First-principles data

r2SCAN with half a core hole predicts that an O atom (of a hydroxyl; neighbours In at 2.20 Å (which has 6 O), In at 2.20 Å (7 O), In at 2.48 Å (6 O); H at 0.989 Å; 0.99 Å from the defect) at interstitial H (charge +1; as a hydroxyl; nearest metals In at 2.5 Å, In at 2.6 Å, Ga at 2.6 Å, In at 3.0 Å and In at 3.3 Å) in amorphous In-Ga mixed oxide with a molar In-to-Ga ratio of 2:1 (remark: such values missed their lab check; a learned potential made the glass) has an O K-edge absorption onset shift relative to the same atom without the defect of 1.99 eV and a centre-of-gravity shift of the O K-edge absorption spectrum with respect to the same atom in the defect-free cell of 1.28 eV.
r2SCAN with a full core hole predicts that an O atom (neighbours Ga at 1.75 Å (which has 3 O), Ga at 1.81 Å (4 O); 2.66 Å from the defect) at an O vacancy (charge +2; the missing O was bonded to 3 Ga; nearest metals Ga at 2.4 Å, Ga at 2.5 Å, Ga at 2.7 Å, Ga at 3.1 Å and Ga at 3.7 Å) in Ga₂O₃ (amorphous) (remark: such values missed their lab check; a learned potential made the glass; includes a lasting rearrangement of the glass) has an O K-edge absorption onset shift relative to the same atom without the defect of -2.52 eV and a centre-of-gravity shift of the O K-edge absorption spectrum with respect to the same atom in the defect-free cell of -0.42 eV.
LAK with a full core hole on r2SCAN geometries predicts that an O atom (neighbours Zn at 2.00 Å (which has 4 O), Zn at 2.02 Å (4 O), Zn at 2.07 Å (4 O), In at 2.12 Å (4 O); 2.32 Å from the defect) at an O vacancy (charge +2; the missing O was bonded to 2 In and 1 Zn; nearest metals Zn at 2.1 Å, In at 2.4 Å, In at 2.8 Å, Zn at 3.1 Å and Zn at 3.1 Å) in amorphous oxide with a metal composition of In:Ga:Zn = 2:1:3 (remark: such values missed their lab check; a learned potential made the glass; includes a lasting rearrangement of the glass) has an O K-edge absorption onset shift relative to the same atom without the defect of 0.19 eV and a centre-of-gravity shift of the O K-edge absorption spectrum with respect to the same atom in the defect-free cell of -0.31 eV.
r2SCAN with a full core hole predicts that an O atom (neighbours Ga at 1.85 Å (which has 4 O), Zn at 1.92 Å (4 O), In at 2.06 Å (4 O); 3.03 Å from the defect) at an O vacancy (charge 0; the missing O was bonded to 1 In, 1 Ga and 1 Zn; nearest metals Ga at 1.7 Å, Zn at 1.7 Å, In at 2.9 Å, Ga at 3.1 Å and Ga at 3.2 Å) in amorphous oxide with a metal composition of In:Ga:Zn = 1:2:1 (remark: such values missed their lab check; a learned potential made the glass; includes a lasting rearrangement of the glass) has an O K-edge absorption onset shift relative to the same atom without the defect of -0.29 eV and a centre-of-gravity shift of the O K-edge absorption spectrum with respect to the same atom in the defect-free cell of -0.02 eV.
r2SCAN with half a core hole predicts that an O atom (of a hydroxyl; neighbours In at 2.05 Å (which has 6 O), In at 2.12 Å (6 O); H at 0.978 Å; 0.98 Å from the defect) at interstitial H (charge +1; as a hydroxyl; nearest metals Ga at 2.3 Å, In at 2.5 Å, Zn at 2.5 Å, In at 2.8 Å and In at 3.4 Å) in InGaZnO₄ (amorphous) (remark: such values missed their lab check; a learned potential made the glass; includes a lasting rearrangement of the glass) has an O K-edge absorption onset shift relative to the same atom without the defect of 1.56 eV and a centre-of-gravity shift of the O K-edge absorption spectrum with respect to the same atom in the defect-free cell of 1.43 eV.
r2SCAN with half a core hole predicts that an O atom (of a hydroxyl; neighbours Zn at 2.01 Å (which has 4 O), Zn at 2.09 Å (4 O), Zn at 2.18 Å (4 O); H at 0.969 Å; 0.97 Å from the defect) at interstitial H (charge +1; as a hydroxyl; nearest metals Zn at 2.6 Å, Zn at 2.7 Å, Zn at 2.8 Å, Zn at 3.0 Å and Zn at 3.0 Å) in amorphous Ga-Zn mixed oxide with a molar Ga-to-Zn ratio of 1:5 (remark: such values missed their lab check; a learned potential made the glass; includes a lasting rearrangement of the glass) has an O K-edge absorption onset shift relative to the same atom without the defect of 2.40 eV and a centre-of-gravity shift of the O K-edge absorption spectrum with respect to the same atom in the defect-free cell of 1.20 eV.
r2SCAN with half a core hole gives an O atom (neighbours Ga at 1.83 Å (which has 4 O), Zn at 2.00 Å (4 O), In at 2.11 Å (5 O); 2.72 Å from the defect) at an O vacancy (charge 0; the missing O was bonded to 2 In and 2 Zn; nearest metals Zn at 1.8 Å, In at 1.9 Å, Zn at 2.1 Å, In at 2.4 Å and Ga at 3.4 Å) in amorphous oxide with a metal composition of In:Ga:Zn = 4:2:3 (remark: such values missed their lab check; a learned potential made the glass) an O K-edge absorption onset shift relative to the same atom without the defect of -0.41 eV and a centre-of-gravity shift of the O K-edge absorption spectrum with respect to the same atom in the defect-free cell of -0.25 eV.
r2SCAN with a full core hole predicts that an O atom (neighbours Zn at 1.94 Å (which has 4 O), Zn at 2.00 Å (3 O), Zn at 2.00 Å (4 O), Zn at 2.13 Å (4 O); 2.59 Å from the defect) at an O vacancy (charge 0; the missing O was bonded to 4 Zn; nearest metals Zn at 1.6 Å, Zn at 1.8 Å, Zn at 1.9 Å, Zn at 2.1 Å and Zn at 3.5 Å) in amorphous In-Zn mixed oxide with a molar In-to-Zn ratio of 1:3 (remark: such values missed their lab check; a learned potential made the glass) has an O K-edge absorption onset shift relative to the same atom without the defect of 0.14 eV and a centre-of-gravity shift of the O K-edge absorption spectrum with respect to the same atom in the defect-free cell of 0.10 eV.
r2SCAN with half a core hole predicts that the O atom (of those within 4 Å) whose 1s level changes most at an O vacancy (charge 0) in amorphous In-Ga-Zn oxide (In:Ga:Zn = 1:3:6) (remark: such values missed their lab check; a learned potential made the glass; some sites may ionize in a larger cell; some sites include a lasting rearrangement of the glass) has an O K-edge XANES onset energy shift with respect to the same atom in the defect-free host, averaged over the 9 sites where the absorber is bonded to 1 Ga and 3 Zn of -0.43 eV, a mean change in the O K-edge absorption threshold of each atom on introducing the defect, over the 5 O atoms bonded to 1 In, 1 Ga and 2 Zn of -0.30 eV, an O K-edge XANES onset energy shift with respect to the same atom in the defect-free host, averaged over the 3 sites where the absorber is bonded to 1 In and 3 Zn of -0.46 eV, a change in centroid energy of an atom's O K-edge absorption on introducing the defect, average of 33 sites of -0.13 eV, an O K-edge absorption centroid shift relative to the same atom without the defect, minimum over 33 sites of -0.53 eV and an O K-edge absorption centroid shift relative to the same atom without the defect, maximum over 33 sites of 0.15 eV.
r2SCAN with half a core hole gives an O atom (of a hydroxyl; neighbours Zn at 2.05 Å (which has 5 O), In at 2.20 Å (6 O); H at 0.969 Å; 0.97 Å from the defect) at interstitial H (charge +1; as a hydroxyl; nearest metals Zn at 2.4 Å, In at 2.6 Å, In at 2.8 Å, In at 2.8 Å and In at 3.4 Å) in amorphous In-Zn mixed oxide with a molar In-to-Zn ratio of 2:1 (remark: such values missed their lab check; a learned potential made the glass; includes a lasting rearrangement of the glass) an O K-edge absorption onset shift relative to the same atom without the defect of 1.73 eV and a centre-of-gravity shift of the O K-edge absorption spectrum with respect to the same atom in the defect-free cell of 1.59 eV.
r2SCAN with half a core hole predicts that an O atom (neighbours Ga at 1.75 Å (which has 3 O), In at 2.15 Å (5 O), In at 2.26 Å (7 O); 2.79 Å from the defect) at an O vacancy (charge +2; the missing O was bonded to 2 Ga; nearest metals Ga at 2.2 Å, Ga at 2.7 Å, Ga at 2.9 Å, In at 3.4 Å and In at 3.5 Å) in amorphous In-Ga mixed oxide with a molar In-to-Ga ratio of 1:2 (remark: such values missed their lab check; a learned potential made the glass) has an O K-edge absorption onset shift relative to the same atom without the defect of -0.51 eV and a centre-of-gravity shift of the O K-edge absorption spectrum with respect to the same atom in the defect-free cell of -0.31 eV.
LAK with a full core hole on r2SCAN geometries gives an O atom (of a hydroxyl; neighbours In at 2.16 Å (which has 6 O), In at 2.45 Å (6 O); H at 0.970 Å; 0.97 Å from the defect) at interstitial H (charge +1; as a hydroxyl; nearest metals In at 2.5 Å, In at 2.7 Å, Ga at 3.0 Å, In at 3.2 Å and In at 3.3 Å) in amorphous In-Ga-Zn oxide (In:Ga:Zn = 1:4:1) (remark: such values missed their lab check; a learned potential made the glass) an O K-edge absorption onset shift relative to the same atom without the defect of 1.71 eV and a centre-of-gravity shift of the O K-edge absorption spectrum with respect to the same atom in the defect-free cell of 0.24 eV.
LAK with a full core hole on r2SCAN geometries predicts that an O atom (neighbours Zn at 1.90 Å (which has 4 O), Zn at 1.92 Å (4 O), Zn at 2.00 Å (3 O), Zn at 2.00 Å (4 O); 2.61 Å from the defect) at an O vacancy (charge 0; the missing O was bonded to 4 Zn; nearest metals Zn at 1.6 Å, Zn at 1.7 Å, Zn at 1.8 Å, Zn at 2.5 Å and In at 3.0 Å) in amorphous In-Zn oxide (In:Zn = 1:5) (remark: such values missed their lab check; a learned potential made the glass; it may ionize in a larger cell) has an O K-edge absorption onset shift relative to the same atom without the defect of 0.02 eV and a centre-of-gravity shift of the O K-edge absorption spectrum with respect to the same atom in the defect-free cell of -0.18 eV.
r2SCAN with a full core hole gives an O atom (of a hydroxyl; neighbours Ga at 1.87 Å (which has 4 O), Ga at 2.06 Å (5 O); H at 0.972 Å; 0.97 Å from the defect) at interstitial H (charge +1; as a hydroxyl; nearest metals Ga at 2.4 Å, Ga at 2.4 Å, Ga at 2.9 Å, Ga at 3.1 Å and Ga at 3.7 Å) in amorphous Ga-Zn mixed oxide with a molar Ga-to-Zn ratio of 1:1 (remark: such values missed their lab check; a learned potential made the glass) an O K-edge absorption onset shift relative to the same atom without the defect of 1.74 eV and a centre-of-gravity shift of the O K-edge absorption spectrum with respect to the same atom in the defect-free cell of 0.68 eV.
LAK with a full core hole on r2SCAN geometries gives an O atom (neighbours Ga at 1.94 Å (which has 4 O), Zn at 2.06 Å (4 O), In at 2.20 Å (5 O), In at 2.40 Å (5 O); 2.63 Å from the defect) at an O vacancy (charge +2; the missing O was bonded to 3 In; nearest metals In at 2.2 Å, In at 2.5 Å, In at 3.1 Å, Ga at 3.5 Å and In at 3.5 Å) in amorphous oxide with a metal composition of In:Ga:Zn = 3:1:1 (remark: such values missed their lab check; a learned potential made the glass) an O K-edge absorption onset shift relative to the same atom without the defect of -0.27 eV and a centre-of-gravity shift of the O K-edge absorption spectrum with respect to the same atom in the defect-free cell of -0.13 eV.